## TiTa3RuCo7 (space group R3m), Pd substituting for Ru, 1 in 4
PBEsol results
density of states within about 0.4 eV of the Fermi level: 1.399 states/eV per atom
spin polarisation near the Fermi level: -8.21 %
largest spin moment on one atom: 0.460 μB

## As2Cl2Hg3 (space group P-1, no. 2), neutral Cl-site vacancy (VCl), 35 atoms per supercell, pure elements as reference
HSE06+D3(BJ) results
remark: doubtful: it includes the strain energy of another functional's geometry
formation energy: 2.91 eV

## Pt5Sc2Zn (space group Pbam, no. 55)
r2SCAN results
lattice constant a: 5.591 Å
lattice constant b: 11.10 Å
lattice constant c: 4.030 Å
density: 15.01 g/cm³
mean distance to the nearest neighbour: 2.726 Å
shortest distance between two atoms: 2.676 Å

## Cu3Pt5 (space group R-3m, no. 166), neutral Pt-site vacancy (VPt) (site 2 of 3), 32-atom supercell
WC results
density of states within about 0.4 eV of the Fermi level: 0.736 states/eV per atom